[PET-OMat-S (machine-learned potential)] NiIr4 in I4/m: bulk modulus = 303 GPa
[r2SCAN] MoCu in P21/m, on the lattice of MoAg: mean nearest-neighbour (NN) spacing = 2.674 Å, average Cu-site bond length (12 nearest neighbors) = 2.859 Å
[SCAN+rVV10] luzonite-type Ga3InN4: average volume per atom = 12 Å³ per atom
[HSE06] TaSiP in P4/nmm: C33 = 466.8 GPa, C44 = 111.5 GPa, isotropic Poisson ratio (VRH) = 0.218, polycrystalline P-wave velocity = 6.467 km s⁻¹, speed of sound (shear waves, polycrystal) = 3.883 km s⁻¹, θD from elastic constants = 519.0 K
[PET-MAD-S 1.6 (machine-learned potential)] GaPt2Mg in P4/mmm: C44 = 57.42 GPa, isotropic Poisson ratio (VRH) = 0.335, polycrystalline P-wave velocity = 4.164 km s⁻¹, speed of sound (shear waves, polycrystal) = 2.073 km s⁻¹, θD from elastic constants = 280.8 K
[HSE06] CuRuY in Imma, -1% (001) biaxial strain: average volume per atom = 17 Å³ per atom
[HSE06] CuRb3I2 in Immm, +1.5% (001) biaxial strain: unit-cell parameter a = 5.296 Å, length of lattice vector b = 7.517 Å, lattice constant c = 15.54 Å, ρ = 3.081 g cm⁻³, mean nearest-neighbour (NN) spacing = 3.694 Å, smallest first-neighbour distance of rubidium = 3.678 Å
[r2SCAN] V3Zn6Al2Ga in C2/m: average volume per atom = 14 Å³ per atom
[HSE06] Al2GaScN4 in Cmmm, -0.75% axial strain in the [100] direction: unit-cell parameter a = 5.894 Å, length of lattice vector b = 8.430 Å, lattice constant c = 2.991 Å, ρ = 5.021 g cm⁻³, mean nearest-neighbour (NN) spacing = 2.083 Å, smallest first-neighbour distance of aluminum = 2.100 Å
[evGW0@r²SCAN] GaIn2Na3O6 in P-31m, -2% axial strain in the [0001] direction: calculated minimum direct band gap = 4.495 eV
[PBEsol] In3Zr5HfN3 in Cm: average volume per atom = 17 Å³ per atom
[TPSS] HgCaF4 in P4/mmm (remark: doubtful: it includes the strain energy of another functional's geometry): enthalpy of mixing ΔH_mix from the Fm-3m end members CaF2 and HgF2 = -0.333 meV per atom
[PBEsol] Ca2Sr2AsS2Cl in Imm2: lowest optical phonon frequency at Γ (imaginary shown as negative) = 82.43 cm⁻¹
[MACE-MPA-0 (machine-learned potential)] AlCuMo in P4/nmm: average volume per atom = 14 Å³ per atom
[HSE03] CuAuSc in Cmcm: DOS near EF (about ±0.2 eV) = 0.416 states/eV per atom
[r2SCAN] Ba5P4 in Cmce, (001)-plane biaxial strain: +3%, cell clamped out of plane (remark: without LO-TO splitting): ω_max(Γ) = 358 cm⁻¹
[r2SCAN] BiBeLi in P6_3mc (remark: doubtful: two programs disagree under PBEsol): Tr(κL)/3 at 300 K = 6.630 W m⁻¹ K⁻¹, lattice thermal conductivity κL along c at 300 K = 8.464 W m⁻¹ K⁻¹, Tr(κL)/3 at 300 K with zero isotopic mass variance = 6.644 W m⁻¹ K⁻¹
[MS2] SnCaSe2 in P4/mmm: average volume per atom = 26 Å³ per atom
[r²SCAN0] magnesium cyanamide in R-3m: calculated electronic band gap = 6.1 eV
[r2SCAN] ZnHg2CdTe4 in Cm: mean interatomic distance between tellurium and its 4 nearest neighbouring atoms = 2.796 Å
[PET-MAD-S 1.6 (machine-learned potential)] AlZnPdRh in P4mm, +3% axial strain in the [110] direction (remark: without LO-TO splitting): ω_max(Γ) = 324 cm⁻¹
[r2SCAN] V3Ba2O9 in P2_1, uniaxial strain ∥ [001]: +2.25%, transverse dimensions constant: net magnetic moment μ = 0.1 μB per atom
[DSH] LuTeF in R-3m: calculated electronic band gap = 1.4 eV
[PBEsol] Mg5CaP4 in P-3m1: direction-averaged n(0) = 2.952